Calculated properties

a free-standing TiO2(110) thin film (rutile, P42/mnm, 6 cation layers) (2×1 cell, bare, doped with 1 Ge for Ti per 38 Å² cell, dopants in the second cation layer) was studied in one-shot HSE06 on r²SCAN+rVV10 orbitals and geometries (remark: the same calculation in r2SCAN+rVV10 missed its lab check), where its Ge segregation energy relative to the film centre, negative when favourable equals -0.014 eV per Ge.